Simulation summary

Nb$_{3}$B$_{4}$ (space group Immm, orthorhombic) was studied in r2SCAN+SOC (remark: doubtful: it includes the strain energy of another functional's geometry), where its ΔE$_{f}$ equals -0.8 eV per atom.
Within r²SCAN, Rb2NaRhCl6 (space group P-3m1) is found to have a ΔE$_{f}$ of -1.7 eV per atom.